{"compound": "CN adlayer on the Co/Si-terminated CoSi(100) surface", "system": "1.17 nm² of surface per periodic cell", "method": "RPBE//rev-vdW-DF2", "remark": "not checked against measurements", "average formation energy ΔE_form per adsorbed species at 0.9 adsorbates/nm², with gaseous CH4, NH3 and H2 as references [eV]": 2.73, "average formation energy ΔE_form per adsorbed species at 5.1 adsorbates/nm², with gaseous CH4, NH3 and H2 as references [eV]": 2.94, "average formation energy ΔE_form per adsorbed species at 6.8 adsorbates/nm², with gaseous CH4, NH3 and H2 as references [eV]": 3.02}
{"compound": "HCOO overlayer on Cu(111)", "system": "0.9 nm² of surface per periodic cell", "method": "RPBE//rev-vdW-DF2", "average formation energy ΔE_form per adsorbed species at 7.8 adsorbates/nm², with gaseous H2O, CH4 and H2 as references [eV]": 2.58, "average formation energy ΔE_form per adsorbed species at 8.9 adsorbates/nm², with gaseous H2O, CH4 and H2 as references [eV]": 2.85, "average formation energy ΔE_form per adsorbed species at 10.0 adsorbates/nm², with gaseous H2O, CH4 and H2 as references [eV]": 3.10}
{"compound": "CH adlayer on the Si/Ti-terminated Ti5Si3(0001) surface", "system": "1.44 nm² of surface per periodic cell", "method": "optB88-vdW//rev-vdW-DF2", "remark": "not checked against measurements; the surface itself rearranges; its magnetic state may differ from rev-vdW-DF2's", "average formation energy per adsorbed species at 9.0 per square nanometre, relative to CH4 and H2 in the gas phase [eV]": 1.14}
{"compound": "adsorbed layer of Ti atoms on N/Ti-terminated TiN(100)", "system": "1.07 nm² of surface per periodic cell", "method": "optB88-vdW//rev-vdW-DF2", "remark": "not checked against measurements; lies above a mixture of thinner and denser layers in rev-vdW-DF2", "mean formation energy per adsorbate under Ti-rich conditions (μ_Ti of the bulk solid) at 3.7 nm⁻² [eV]": 0.84, "mean formation energy per adsorbate under Ti-rich conditions (μ_Ti of the bulk solid) at 5.6 nm⁻² [eV]": 0.69, "mean formation energy per adsorbate under Ti-rich conditions (μ_Ti of the bulk solid) at 9.3 nm⁻² [eV]": 0.34}
{"compound": "adlayer of Cp on Si-terminated C54-TiSi2(111)", "system": "1.36 nm² of surface per periodic cell", "method": "r2SCAN+rVV10//rev-vdW-DF2", "remark": "not checked against measurements", "average formation energy per adsorbed species at 1.5 per square nanometre, relative to CH4 and H2 in the gas phase [eV]": 6.21, "average formation energy per adsorbed species at 2.2 per square nanometre, relative to CH4 and H2 in the gas phase [eV]": 6.31, "average formation energy per adsorbed species at 2.9 per square nanometre, relative to CH4 and H2 in the gas phase [eV]": 6.35, "average formation energy per adsorbed species at 3.7 per square nanometre, relative to CH4 and H2 in the gas phase [eV]": 6.41, "average formation energy per adsorbed species at 4.4 per square nanometre, relative to CH4 and H2 in the gas phase [eV]": 6.51}
{"compound": "adlayer of RuCp on Al-terminated RuAl(100)", "system": "1.61 nm² of surface per periodic cell", "method": "optB88-vdW//rev-vdW-DF2", "remark": "not checked against measurements", "average formation energy per adsorbate with respect to solid Ru, CH4 gas and H2 gas, 0.6 adsorbates/nm² [eV]": 4.68, "average formation energy per adsorbate with respect to solid Ru, CH4 gas and H2 gas, 1.2 adsorbates/nm² [eV]": 4.63, "average formation energy per adsorbate with respect to solid Ru, CH4 gas and H2 gas, 1.9 adsorbates/nm² [eV]": 4.59, "average formation energy per adsorbate with respect to solid Ru, CH4 gas and H2 gas, 2.5 adsorbates/nm² [eV]": 4.62, "average formation energy per adsorbate with respect to solid Ru, CH4 gas and H2 gas, 3.1 adsorbates/nm² [eV]": 4.70, "average formation energy per adsorbate with respect to solid Ru, CH4 gas and H2 gas, 3.7 adsorbates/nm² [eV]": 4.84}
{"compound": "an adlayer of SiF on Rh(111)", "system": "1.01 nm² cell", "method": "r2SCAN+rVV10//rev-vdW-DF2", "remark": "the surface itself rearranges; at best metastable in rev-vdW-DF2; the slab's lower magnetic state isn't used", "average formation energy ΔE_form per adsorbed species at 15.9 adsorbates/nm², with gaseous HF, SiH4 and H2 as references [eV]": -2.04}
{"compound": "overlayer of F atoms on β-Mo2N(001) (mixed Mo/N termination)", "system": "1.08 nm² of surface per periodic cell", "method": "RPBE//rev-vdW-DF2", "remark": "not checked against measurements; lies above a mixture of thinner and denser layers in rev-vdW-DF2", "average formation energy per adsorbate with respect to F2 gas, 7.4 adsorbates/nm² [eV]": -3.66}
{"compound": "an adlayer of Cp on Si-terminated hexagonal MoSi2(10-11)", "system": "1.78 nm² cell", "method": "optB88-vdW//rev-vdW-DF2", "remark": "not checked against measurements", "average formation energy per adsorbed species at 0.6 per square nanometre, relative to CH4 and H2 in the gas phase [eV]": 5.31, "average formation energy per adsorbed species at 1.7 per square nanometre, relative to CH4 and H2 in the gas phase [eV]": 5.52}
{"compound": "NH2 overlayer on Ir(111)", "system": "1.03 nm² of surface per periodic cell", "method": "rev-vdW-DF2", "average formation energy per adsorbed species at 15.5 per square nanometre, relative to NH3 and H2 in the gas phase [eV]": 0.23}
{"compound": "atomic B adlayer on Mo(111)", "system": "1.2 nm² of surface per periodic cell", "method": "rev-vdW-DF2", "remark": "the surface itself rearranges", "average formation energy per adsorbed species at 14.1 per square nanometre, relative to BH3 and H2 in the gas phase [eV]": -1.72}
{"compound": "SiH3(ads) layer on ScSi(010) (Sc/Si-term., c < a < b)", "system": "1.16 nm² of surface per periodic cell", "method": "optB88-vdW//rev-vdW-DF2", "remark": "not checked against measurements; at best metastable in rev-vdW-DF2", "average formation energy per adsorbed species at 8.6 per square nanometre, relative to SiH4 and H2 in the gas phase [eV]": -0.29}
{"compound": "an adlayer of atomic I on Si-terminated PtSi(011) (axes b < a < c)", "system": "1.58 nm² cell", "method": "optB88-vdW//rev-vdW-DF2", "remark": "not checked against measurements; lies above a mixture of thinner and denser layers in rev-vdW-DF2", "average formation energy per adsorbate with respect to I2 gas, 8.9 adsorbates/nm² [eV]": -0.90}
{"compound": "an adlayer of HCOO on Ru(10-15)", "system": "1.35 nm² cell", "method": "r2SCAN+rVV10//rev-vdW-DF2", "average formation energy ΔE_form per adsorbed species at 8.9 adsorbates/nm², with gaseous H2O, CH4 and H2 as references [eV]": 0.99}
{"compound": "OH overlayer on Ni(111)", "system": "0.85 nm² of surface per periodic cell", "method": "optB88-vdW//rev-vdW-DF2", "remark": "not checked against measurements; the surface itself rearranges", "average formation energy per adsorbed species at 11.8 per square nanometre, relative to H2O and H2 in the gas phase [eV]": -0.12}
{"compound": "C2H5 adlayer on the Al/Rh-terminated RhAl(110) surface", "system": "1.01 nm² of surface per periodic cell", "method": "optB88-vdW//rev-vdW-DF2", "remark": "not checked against measurements; a forced packing, past saturation", "average formation energy per adsorbed species at 9.9 per square nanometre, relative to CH4 and H2 in the gas phase [eV]": 2.26}
{"compound": "an adlayer of CH on Si-terminated MnP-type RhSi(011) (axes b < a < c)", "system": "1.58 nm² cell", "method": "rev-vdW-DF2", "remark": "not checked against measurements; the surface itself rearranges", "average formation energy per adsorbed species at 12.0 per square nanometre, relative to CH4 and H2 in the gas phase [eV]": 2.08, "average formation energy per adsorbed species at 12.6 per square nanometre, relative to CH4 and H2 in the gas phase [eV]": 2.18}
{"compound": "adlayer of TiCp on Al-terminated γ-TiAl(110)", "system": "1.37 nm² of surface per periodic cell", "method": "RPBE//rev-vdW-DF2", "remark": "not checked against measurements; the program warned about an electronic state", "average formation energy per adsorbate with respect to solid Ti, CH4 gas and H2 gas, 1.5 adsorbates/nm² [eV]": 4.90}
{"compound": "NH-covered Si-terminated NiSi2(111)", "system": "1.15 nm² of surface per periodic cell", "method": "r2SCAN+rVV10//rev-vdW-DF2", "remark": "not checked against measurements; the surface itself rearranges", "average formation energy per adsorbed species at 12.2 per square nanometre, relative to NH3 and H2 in the gas phase [eV]": 0.15}
{"compound": "an adlayer of SiCl on Si-terminated TaSi2(10-12)", "system": "1.53 nm² cell", "method": "RPBE//rev-vdW-DF2", "remark": "not checked against measurements; the surface itself rearranges", "average formation energy ΔE_form per adsorbed species at 5.2 adsorbates/nm², with gaseous SiH4, HCl and H2 as references [eV]": -0.98, "average formation energy ΔE_form per adsorbed species at 6.5 adsorbates/nm², with gaseous SiH4, HCl and H2 as references [eV]": -0.85, "average formation energy ΔE_form per adsorbed species at 10.5 adsorbates/nm², with gaseous SiH4, HCl and H2 as references [eV]": -0.32, "average formation energy ΔE_form per adsorbed species at 11.1 adsorbates/nm², with gaseous SiH4, HCl and H2 as references [eV]": -0.23}
{"compound": "an adlayer of Cp on Al/Sc-terminated Al3Sc(111)", "system": "1.16 nm² cell", "method": "RPBE//rev-vdW-DF2", "remark": "not checked against measurements; the surface itself rearranges", "average formation energy per adsorbed species at 3.4 per square nanometre, relative to CH4 and H2 in the gas phase [eV]": 6.24}
{"compound": "HCOO overlayer on Pt(111)", "system": "1.29 nm² of surface per periodic cell", "method": "rev-vdW-DF2", "average formation energy ΔE_form per adsorbed species at 7.8 adsorbates/nm², with gaseous H2O, CH4 and H2 as references [eV]": 1.81, "average formation energy ΔE_form per adsorbed species at 8.6 adsorbates/nm², with gaseous H2O, CH4 and H2 as references [eV]": 2.00, "average formation energy ΔE_form per adsorbed species at 9.3 adsorbates/nm², with gaseous H2O, CH4 and H2 as references [eV]": 2.22}
{"compound": "adlayer of TiCp on Si-terminated TiSi(210) (axes b < c < a)", "system": "0.97 nm² of surface per periodic cell", "method": "rev-vdW-DF2", "remark": "not checked against measurements; the program warned about an electronic state", "average formation energy per adsorbate with respect to solid Ti, CH4 gas and H2 gas, 3.1 adsorbates/nm² [eV]": 4.19}
{"compound": "an adlayer of atomic O on Ni-terminated δ-Ni2Si(100) (axes b < a < c)", "system": "1.05 nm² cell", "method": "r2SCAN+rVV10//rev-vdW-DF2", "remark": "not checked against measurements; the surface itself rearranges; may be too high, as it was run without spin; may be far too high, as forms that rebuild the surface were set aside", "average formation energy per adsorbate with respect to O2 gas, 12.4 adsorbates/nm² [eV]": -2.59, "average formation energy per adsorbate with respect to O2 gas, 13.4 adsorbates/nm² [eV]": -2.52}
{"compound": "Ta/Al3Ta(110) adlayer system with atomic Ta on the Al termination", "system": "1.4 nm² of surface per periodic cell", "method": "RPBE//rev-vdW-DF2", "remark": "not checked against measurements; the surface itself rearranges", "mean formation energy per adsorbate under Ta-rich conditions (μ_Ta of the bulk solid) at 17.9 nm⁻² [eV]": 0.60}
{"compound": "atomic C adlayer on Co(0001)", "system": "0.85 nm² of surface per periodic cell", "method": "optB88-vdW//rev-vdW-DF2", "remark": "not checked against measurements; lies above a mixture of thinner and denser layers in rev-vdW-DF2", "average formation energy per adsorbed species at 4.7 per square nanometre, relative to CH4 and H2 in the gas phase [eV]": 1.91}
{"compound": "CH3O adlayer on the Al/Ni-terminated NiAl(110) surface", "system": "0.94 nm² of surface per periodic cell", "method": "r2SCAN+rVV10//rev-vdW-DF2", "remark": "not checked against measurements; the surface itself rearranges", "average formation energy ΔE_form per adsorbed species at 8.5 adsorbates/nm², with gaseous CH4, H2O and H2 as references [eV]": 0.30, "average formation energy ΔE_form per adsorbed species at 9.6 adsorbates/nm², with gaseous CH4, H2O and H2 as references [eV]": 0.36}
{"compound": "adsorption layer of CHC on the (210) facet of HfSi (silicon termination, cell edges b < c < a)", "system": "1.07 nm² of surface per periodic cell", "method": "r2SCAN+rVV10//rev-vdW-DF2", "remark": "not checked against measurements; at best metastable in rev-vdW-DF2; a forced packing, past saturation", "average formation energy per adsorbed species at 9.4 per square nanometre, relative to CH4 and H2 in the gas phase [eV]": 4.10}
{"compound": "I-adsorbed IrSi(011) (Si termination, axis order b < a < c)", "system": "1.57 nm² of surface per periodic cell", "method": "RPBE//rev-vdW-DF2", "remark": "not checked against measurements", "average formation energy per adsorbate with respect to I2 gas, 0.6 adsorbates/nm² [eV]": -1.15, "average formation energy per adsorbate with respect to I2 gas, 2.5 adsorbates/nm² [eV]": -1.06, "average formation energy per adsorbate with respect to I2 gas, 3.8 adsorbates/nm² [eV]": -1.02, "average formation energy per adsorbate with respect to I2 gas, 5.1 adsorbates/nm² [eV]": -0.97, "average formation energy per adsorbate with respect to I2 gas, 6.4 adsorbates/nm² [eV]": -0.81, "average formation energy per adsorbate with respect to I2 gas, 7.6 adsorbates/nm² [eV]": -0.71}
{"compound": "SiH3 overlayer on W(110)", "system": "1.14 nm² of surface per periodic cell", "method": "rev-vdW-DF2", "remark": "at best metastable in rev-vdW-DF2", "average formation energy per adsorbed species at 5.3 per square nanometre, relative to SiH4 and H2 in the gas phase [eV]": -2.35, "average formation energy per adsorbed species at 6.1 per square nanometre, relative to SiH4 and H2 in the gas phase [eV]": -2.14, "average formation energy per adsorbed species at 7.0 per square nanometre, relative to SiH4 and H2 in the gas phase [eV]": -1.78}
{"compound": "adlayer of atomic Al on Al-terminated θ-CuAl2(001)", "system": "1.46 nm² of surface per periodic cell", "method": "RPBE//rev-vdW-DF2", "remark": "not checked against measurements", "mean formation energy per adsorbate under Al-rich conditions (μ_Al of the bulk solid) at 0.7 nm⁻² [eV]": 0.04, "mean formation energy per adsorbate under Al-rich conditions (μ_Al of the bulk solid) at 10.9 nm⁻² [eV]": 0.01, "mean formation energy per adsorbate under Al-rich conditions (μ_Al of the bulk solid) at 13.7 nm⁻² [eV]": 0.01, "mean formation energy per adsorbate under Al-rich conditions (μ_Al of the bulk solid) at 14.4 nm⁻² [eV]": 0.01, "mean formation energy per adsorbate under Al-rich conditions (μ_Al of the bulk solid) at 15.1 nm⁻² [eV]": 0.02, "mean formation energy per adsorbate under Al-rich conditions (μ_Al of the bulk solid) at 15.7 nm⁻² [eV]": 0.03}
{"compound": "O/Mo3Si(110) adlayer system with atomic O on the Si termination", "system": "1.35 nm² of surface per periodic cell", "method": "rev-vdW-DF2", "remark": "not checked against measurements; lies above a mixture of thinner and denser layers in rev-vdW-DF2", "average formation energy per adsorbate with respect to O2 gas, 3.0 adsorbates/nm² [eV]": -3.21, "average formation energy per adsorbate with respect to O2 gas, 5.9 adsorbates/nm² [eV]": -3.24, "average formation energy per adsorbate with respect to O2 gas, 8.9 adsorbates/nm² [eV]": -3.23}